Q: What does r²SCAN+rVV10 give for a free-standing Hf0.5Zr0.5O2 slab (parent phase: antipolar orthorhombic Pbca, orientation: (100), cation layers: 6) (bare slab biaxially strained by -3%, Hf and Zr on alternating cation planes, indices based on a 10.0 × 5.2 × 5.1 Å unit cell) (remark: not checked against measurements; it may have no barrier to the lower form; only metastable; the k-mesh can miss a band edge)?
A: The electron affinity (from the bulk band edge, mean of both faces) is 3.57 eV.

Task: estimate the HSE06 on r²SCAN+rVV10 geometries result for a vacuum-separated HfO2 (010) slab containing 6 cation layers and constructed from the monoclinic structure (space group P21/c) (adsorbate density 1 NH3/26 Å² on each face) (remark: not checked against measurements; sensitive to the arrangement of H; the k-mesh can miss a band edge).
Answer: electron affinity (from the bulk band edge, mean of both faces) 1.71 eV

Q: What does r²SCAN+rVV10 give for a free-standing fluorite (Fm-3m) CeO2(110) slab with 8 cation layers (surface peroxide formed by adding 2 O to each face of the 42 Å² cell) (remark: not checked against measurements; the k-mesh can miss a band edge)?
A: The electron affinity (from the bulk band edge, mean of both faces) is 4.61 eV.

Q: What does one-shot HSE06 on r²SCAN+rVV10 orbitals and geometries give for an unsupported ultrathin film of rutile-phase TiO2 (P42/mnm) consisting of 4 cation planes parallel to (110) (2 by 1 cell, each surface having taken up 4 HF for every 38 Å²) (remark: not checked against measurements; some molecules are loosely bound and turn easily; sensitive to the arrangement of H; one-shot gaps come out too wide in this compound; the k-mesh can miss a band edge)?
A: The electron affinity (mean of both faces) is 5.13 eV and the calculated band gap (counting any surface states) is 3.95 eV.

Task: estimate the r²SCAN+rVV10 result for a free-standing (100) film of 3 cation layers cut from monoclinic (P21/c) ZrO2 (bare) (remark: not checked against measurements; the k-mesh can miss a band edge).
Answer: electron affinity (from the bulk band edge, face with the higher vacuum level) 3.78 eV and electron affinity (from the bulk band edge, face with the lower vacuum level) 2.61 eV

Q: What does one-shot HSE06 on r²SCAN+rVV10 orbitals and geometries give for a free-standing (110) film of 3 cation layers cut from zinc blende (F-43m) ZnO (Miller indices referred to a 4.5 × 4.5 × 4.5 Å cell, clean surface) (remark: not checked against measurements; the k-mesh can miss a band edge)?
A: The electron affinity (from the bulk band edge, mean of both faces) is 4.57 eV.

Q: What does one-shot HSE06 on r²SCAN+rVV10 orbitals and geometries give for a free-standing θ-Al2O3(100) slab (C2/m) with 4 cation layers (Miller indices referred to a 11.8 × 2.9 × 5.6 Å cell, clean surface) (remark: not checked against measurements; the k-mesh can miss a band edge)?
A: The electron affinity (from the bulk band edge, mean of both faces) is 1.33 eV.

Q: What does one-shot HSE06 on r²SCAN+rVV10 orbitals and geometries give for an unsupported MgO(100) film (NaCl structure, Fm-3m, 6 cation layers) (without adsorbed species) (remark: not checked against measurements; the k-mesh can miss a band edge)?
A: The electron affinity (from the bulk band edge, mean of both faces) is -0.35 eV.